When the reaction O-SbCl2* + H2O → O-SbCl(OH)* + HCl (co-reactant's ligand exchange; following O-H* + SbCl3 → O-SbCl2* + HCl; the grafted Sb is bonded to one O of the surface) on alpha-cristobalite SiO2 (101) surface, single silanol coverage 4.9 /nm² (surface cell area 1.63 nm²) is calculated with r²SCAN+rVV10, the d(Sb-O) of the new bond, product is 2.00 Å.